Calculated properties

TiVAl intermetallic in No. 107 was studied in optB88-vdW, where its near-Fermi-level density of states (DOS, window half-width ≈ 0.2 eV) equals 1.198 states/eV per atom, its average Fermi velocity equals 2.074 10⁵ m/s, its spin polarisation near the Fermi level equals 13.16 % and its maximum site-projected spin moment equals 0.504 μ_B.

Within r²SCAN+SOC, MgMnAu2 intermetallic in No. 225 is found to have a near-Fermi-level density of states (DOS, window half-width ≈ 0.2 eV) of 0.354 states/eV per atom, a maximum site-projected spin moment of 4.146 μ_B and a largest magnitude of the atomic orbital moment μL of 0.024 μ_B.

TiFeRhGe (titanium iron rhodium germanide) in No. 216 (lattice parameters set to MnFeRhGe values) was studied in GGA-PBEsol, where its near-Fermi-level density of states (DOS, window half-width ≈ 0.2 eV) equals 0.556 states/eV per atom, its average Fermi velocity equals 2.026 10⁵ m/s, its spin polarisation near the Fermi level equals 94.77 %, its elastic stiffness coefficient c11 equals 275.5 GPa, its elastic stiffness coefficient c12 equals 278.6 GPa and its elastic stiffness coefficient c44 equals 110.3 GPa.

Within LDA+SOC, Zr2WAl in P4/mmm (on the lattice of Ti2WAl) is found to have a near-Fermi-level density of states (DOS, window half-width ≈ 0.2 eV) of 0.593 states/eV per atom and an average Fermi velocity of 4.252 10⁵ m/s.

Within SCAN+rVV10, Ni7Sn intermetallic in No. 187 (-3.6% equibiaxial strain in (0001), other strain components zero) is found to have a near-Fermi-level density of states (DOS, window half-width ≈ 0.2 eV) of 0.937 states/eV per atom, a spin polarisation near the Fermi level of -58.74 % and a maximum site-projected spin moment of 0.737 μ_B.

Within v2-sregTM, Cu2MnGaSe4 (copper manganese gallium selenide) in No. 121 is found to have a near-Fermi-level density of states (DOS, window half-width ≈ 0.2 eV) of 0.334 states/eV per atom, a spin polarisation near the Fermi level of 97.51 % and a maximum site-projected spin moment of 3.963 μ_B.

Within GGA-PBEsol, La3Ru2Ge3 in C2/m (-2% biaxial strain in the (010) plane) is found to have a near-Fermi-level density of states (DOS, window half-width ≈ 0.2 eV) of 0.520 states/eV per atom, a strain energy Es of 8.354 meV/atom and an average in-plane stress (tensile positive) of -3.051 GPa.

Within r²SCAN, IrPt5 in C2/m (at 16 GPa) is found to have a near-Fermi-level density of states (DOS, window half-width ≈ 0.2 eV) of 1.389 states/eV per atom, an isotropic shear modulus μ (Hill approximation) of 105.8 GPa, an E_VRH of 289.8 GPa, an isotropic Poisson ratio (VRH) of 0.370, a polycrystalline longitudinal elastic wave velocity vl of 4.774 km s⁻¹ and a polycrystalline transverse sound velocity of 2.170 km s⁻¹.

Ce2Ir3PdSi4 in P-4m2 (at 5 GPa) was studied in HSE, where its near-Fermi-level density of states (DOS, window half-width ≈ 0.2 eV) equals 0.427 states/eV per atom, its spin polarisation near the Fermi level equals 6.89 % and its maximum site-projected spin moment equals 0.927 μ_B.

Within HISS, Pd7Cd intermetallic in No. 225 ((110) biaxial strain, ε = +2.4%) is found to have a near-Fermi-level density of states (DOS, window half-width ≈ 0.2 eV) of 0.814 states/eV per atom, a strain energy Es of 7.649 meV/atom and an average in-plane stress (tensile positive) of 3.426 GPa.

Within r²SCAN, Fe2Ni intermetallic in No. 71 ((010) biaxial strain, ε = +1%) (remark: doubtful: it relaxed to a cell whose proportions differ from the given one's by over 8%) is found to have a near-Fermi-level density of states (DOS, window half-width ≈ 0.2 eV) of 0.588 states/eV per atom, an average Fermi velocity of 4.257 10⁵ m/s, a spin polarisation near the Fermi level of -57.14 %, a maximum site-projected spin moment of 2.916 μ_B, a strain energy Es of 0.988 meV/atom and an average in-plane stress (tensile positive) of 1.366 GPa.

Ge2HgS2Te in No. 164 was studied in r²SCAN, where its near-Fermi-level density of states (DOS, window half-width ≈ 0.2 eV) equals 0.151 states/eV per atom.

Within HSE, AuCu2GaS4 (gold copper gallium sulfide) in No. 121 is found to have a near-Fermi-level density of states (DOS, window half-width ≈ 0.2 eV) of 0.514 states/eV per atom.

Within LDA (VWN), Bi2RuAlO6 (bismuth ruthenium aluminum oxide) in No. 148 is found to have a near-Fermi-level density of states (DOS, window half-width ≈ 0.2 eV) of 0.490 states/eV per atom, a spin polarisation near the Fermi level of -78.21 % and a maximum site-projected spin moment of 0.651 μ_B.

Within GGA-PBEsol, L12 FePt3 in Pm-3m (-0.8% biaxial strain in the (001) plane) (remark: not the ground state) is found to have a near-Fermi-level density of states (DOS, window half-width ≈ 0.2 eV) of 1.200 states/eV per atom, an average Fermi velocity of 3.051 10⁵ m/s, a spin polarisation near the Fermi level of -42.15 %, a maximum site-projected spin moment of 3.184 μ_B, a magnetocrystalline anisotropy constant K (K > 0 for an easy axis) of 1.428 MJ/m³ and a strain energy Es of 2.009 meV/atom. In the lab, FePt3 (chemically disordered, Fm-3m) shows a magnetic anisotropy constant of 0.006 MJ/m³ (film, uniaxial Ku, disordered by ion irradiation). In the lab, unstrained FePt3 (Cu3Au type, Pm-3m) shows an ordered moment of 3.3 μB (for Fe, 0 K, saturation moment).

Within vdW-DF3-opt1, Zr3AlO (zirconium aluminum oxide) in No. 63 is found to have a near-Fermi-level density of states (DOS, window half-width ≈ 0.2 eV) of 0.584 states/eV per atom.